formula & system & theory & remark & result \\
\hline
bare Si(100), with buckled dimers (p(2×2)) & Si atom (bonded to 3 Cl and Si) of intact adsorbed Si2Cl6, coverage 0.85 per nm² & HSE06 ΔSCF on r²SCAN+rVV10 geometries & its lab check passed, but had no case like this; at best metastable, as a reacted form is lower; less sure, as electrons probably drifted into a level that the hole pulls down & core-level Si 2p3/2 binding energy (from the vacuum level of the adsorbate-free surface, calibrated to one measured line) 107.24 eV; core-level Si 2p3/2 binding-energy shift (relative to the substrate's own line) 2.95 eV \\
dried amorphous SiO2, with strained, exposed Si and 1.4 free OH per nm² & surface Si atom (bonded to 3 O, and to C of the adsorbate; 1.2 Å below the adsorbate-free surface's top heavy atom) beside reacted 3-hexyne (inserted into a surface Si-O bond), coverage 0.69 per nm² & r²SCAN ΔSCF on r²SCAN+rVV10 geometries & its lab check passed, but had no case like this; one small patch, and a learned potential made the glass; the surface is metastable, as it has a lower form; other products may be lower & core-level Si 2p3/2 binding energy (from the vacuum level of the adsorbate-free surface, calibrated to one measured line) 108.06 eV; core-level Si 2p3/2 binding-energy shift (relative to the substrate's own line) -0.75 eV; initial-state part of the Si 2p3/2 shift (relative to the substrate's own line) -0.49 eV; final-state (screening) part of the Si 2p3/2 shift (relative to the substrate's own line) -0.26 eV \\